r2SCAN on r2SCAN+rVV10 geometries run on M-phase (P21/c) HfO2 (111) film with 6 layers of metal ions and vacuum on both sides, gadolinium doping in the outermost cation plane, 2 Gd in place of Hf plus 1 O vacancy per 49 Å², bare surfaces (remark: the same calculation in r2SCAN+rVV10 missed its lab check) finished: dopant segregation energy relative to the middle of the slab (negative = favorable) = -1.149 eV per Gd
r2SCAN+rVV10 run on a free-standing (110) film of 6 cation layers cut from rutile (P42/mnm) TiO2, 2×1 cell, bare, doped with 2 Gd for Ti and 1 O vacancy per 38 Å² cell, dopants in the outermost cation layer (remark: this method missed its lab check; includes a lasting rearrangement of the host) finished: dopant segregation energy relative to the middle of the slab (negative = favorable) = -0.492 eV per Gd